When Ti(CH3)Cl3* + H* → TiCl3* + CH4* on Si-terminated C54-TiSi2(111) is calculated with harmonic transition-state theory on RPBE//rev-vdW-DF2, the log10 of the forward rate constant in s⁻¹ (200 °C, per site at unit coverages) is 2.1, the log10 of the forward rate constant in s⁻¹ (300 °C, per site at unit coverages) is 4.0, the log10 of the forward rate constant in s⁻¹ (400 °C, per site at unit coverages) is 5.4 and the log10 of the backward rate constant in s⁻¹ (300 °C, per site at unit coverages) is -6.2.